Computed values

crystal  space group  case  functional  remark  result
product complex of the gas-phase ligand exchange Rh(C2H4)2(acac) + AlCl3 → Rh(C2H4)2Cl + Al(acac)Cl2  -  singlet; acac: acetylacetonate  r2SCAN-D4//ωB97X-D3(BJ)  not checked against measurements  enthalpy at 298 K relative to the separated reactants -179.4 kJ/mol
α-quartz SiO2  P3_221  vacant O site paired with a substitutional C impurity at the Si site, net spin 1 μB at charge +1 and 0 μB at charge 0, in a metastable form at charge 0  r2SCAN  one charge is never the lowest (negative U); such energies were too low in their lab check  vertical emission energy if radiative (electron capture at charge +1) 1.24 eV; vertical photoionization energy (hole release from charge +1) 5.37 eV
CH3CH(CH3)NH on Co/Si-terminated CoSi2(110)  -  -  optB88-vdW//rev-vdW-DF2  the same calculation in rev-vdW-DF2 missed its lab check  formation energy (against CH4(g), NH3(g) and H2(g)) 0.57 eV
the gas-phase ligand exchange MoBr4 + BCl3 → MoBr3Cl + BBrCl2  -  -  PBE0-D3(BJ)//ωB97X-D3(BJ)  not checked against measurements  reaction enthalpy at 298 K 19.0 kJ/mol
HfO2 (amorphous) contacted on both sides by TiN(001)  -  Hf atom (bonded to 4 O at 1.91 to 2.59 Å and 1 N at 2.03 Å; 1.9 Å from the defect's centre; 3.4 Å into the amorphous HfO2 from the electrode's outer plane) at an O vacancy (2.2 Å into the amorphous HfO2 from the electrode's outer plane) in a stack  r2SCAN  one small model of the interface; the stack has a lower, rebuilt form; includes a wider rearrangement of the stack; atoms move off their sites  Bader charge of Hf (ground state) 2.58 e; gain of electrons on the atom with a core hole (in the bands within about 1 eV of the Fermi level) 0.55
gaseous Al(OiPr)  -  name: isopropoxoaluminium  G0W0@ωB97X-D3(BJ)//ωB97X-D3(BJ)  -  binding energy of occupied level 1 (counted from the highest, with levels of like energy grouped) 8.8 eV
cubic ZnS (F-43m) with Al on 1.56% of the Zn sites (4.0×10²⁰ cm⁻³)  -  periodic array of neutral dopants, at the undoped r2SCAN lattice, no spin-orbit coupling  r2SCAN  not checked against measurements  dopant scattering potential for electrons (rms matrix element times cell volume, between states 0.51 Å⁻¹ apart and 0.81 eV from the band edge) 73 eV Å³
cleavage of the Ge–O bond by aqueous OH⁻ in the Ge(OH)3-OGe(OH)3 cluster model of GeO2  -  1 further explicit water, etchant at 1 mol/L, associative path  LC-ωPBE-D3(BJ)/SMD//B3LYP-D4  this method missed its lab check; with so few waters the barrier may be far off  Gibbs energy barrier at 25 °C (largest rise from the reactants or any minimum reached first) 36.0 kJ/mol; log10 of the Eyring rate per bond in s⁻¹ (25 °C, 1 mol/L of etchant) 6.5